DFT results

With r2SCAN, we obtain for FeV3N4 (Cm) a G-modulus of 109 GPa and an E-modulus of 290 GPa.
Calculations on the (130) face of Zn₅In₂Sn₅N₁₂ (Cm) with r²SCAN+rVV10 yield a specific surface energy of 1.5 J/m².
Calculations on Th₃Ni₃Sb₄ (I-43d) with r²SCANh yield an atomic volume of 22 Å³/atom.
Calculations on LaCoAl (Pnma) with r2SCAN yield a ΔEf of -0.2 eV/atom.
With r2SCAN, we obtain for the (111) face of W₂Si (P4₂/mnm) a specific surface energy of 2.4 J/m².
With r2SCAN, we obtain for the (100) surface of Ca3SiO5 (P4/ncc) (remark: about 2.0 eV more on a face of like energy) a depth of the valence band maximum below the vacuum level in semilocal DFT of 4.34 eV and a semilocal EA of -0.39 eV.
Calculations on the (100) face of Cu₂Be₃O₅ (I-4m2) with r²SCAN+U yield a specific surface energy of 1.5 J/m².
Calculations on ε-FeSi (P2₁3) with r2SCAN (remark: the magnetic order is undecided) yield a magnetization M of 0.0 μ_B/atom. Experimentally, FeSi (phase not stated) has a saturation moment per atom of 0.1 μB (5 K, disordered alloy, per Fe atom, magnetisation measurements).
Calculations on Cs2Cu2TiSnO6 (P21/m) with r²SCAN+rVV10 yield a magnetization M of 0.0 μ_B/atom.
Calculations on W₁₀Mo₅Tc₃SnSb (Amm2) (nonmagnetic calculation) with r²SCAN+rVV10 yield a ΔEf of 0.0 eV/atom.
With HSE06+TS (on r²SCAN+rVV10's structures, with its gain from restacking), we obtain for NbPo₂ (P6₃/mmc) (scheme: MBD-FI, parts: layers) a HSE06 exfoliation energy E_exf with TS dispersion correction of 32.9 meV/Å^2.
Calculations on Ta2FeOsAl2 (Cmcm) with r²SCAN, from the Fermi surface yield an average unscreened plasma frequency of 2.41 eV.